Within PBEsol, monoclinic SrPbZrNbO₆ [P2/m] (remark: doubtful: the cell and its end members may not have kept one structure) is found to have an energy of mixing from Sr2ZrNbO6 and Pb2ZrNbO6 in the P4/m structure of 2.107 meV/atom.